DFT results

crystal & space group & system & theory & result \\
\hline
CdZn$_{4}$Te$_{4}$S & Imm2, no. 44 & neutral S vacancy defect, sulfur chemical potential at its upper limit & r²SCAN+rVV10 & E$_{f}$ (unrelaxed) 4.12 eV; total magnetic moment change ΔM 0.0 Bohr magnetons \\
Zr$_{5}$Al$_{4}$ & P6$_{3}$/mcm, no. 193 & (10-10) surface plane, outermost layer Al, subsurface Zr & r2SCAN meta-GGA & direction-averaged surface stress (tensile positive) 1.4 N/m \\
Cu$_{2}$HgGeSeS$_{3}$ & Cm, no. 8 & Al substituting for Ge & HSE06 hybrid DFT & transition level ε(0/-1) measured from the VBM 0.04 eV; transition level ε(0/-1) measured down from the CBM 0.90 eV \\
Sc$_{2}$O$_{2}$Te & I4/mmm, no. 139 & (001) surface plane, outermost layer a half-occupied layer of Te, subsurface Sc, from the bulk band edges & r2SCAN meta-GGA & ionisation energy 5.78 eV \\